Simulation summary

formula & symmetry & system & theory & remark & result \\
\hline
cubic strontium titanate & Pm$\bar{3}$m & interstitial Si atom & DD-RSH-CAM + a hydrogenic model with r2SCAN's band mass & a lower state may be missing; this method missed its lab check & transition level above valence band (+1/0) 4.27 eV; transition level below conduction band (+1/0) 0.00 eV \\
2,2,6,6-tetramethyl-3,5-heptanedione (enol) adsorbed on Si(100)-(2×1), with one H on each dimer atom & - & adsorbed without dissociation, 0.42/nm² & r2SCAN+rVV10 & at best metastable, as a reacted form is lower in r2SCAN+rVV10 & net Bader charge on the adsorbate -0.01 e; vacuum level shift on adsorption -0.19 eV \\